Simulation summary

Crystal & System & Theory & Net Bader charge on the adsorbate's original atoms [e] & Vacuum level shift on adsorption [eV] & Magnitude of the adsorbate's Hirshfeld spin moment [μB] \\
\hline
clean GaN(10-10) with adsorbed ClF$_{3}$ & coverage 1.01 per nm², reacted: split into Cl (on N) and 3 × F (on Ga), 3 Cl-F bonds opened & r²SCAN+rVV10 & -2.21 & 1.64 & 0.02 \\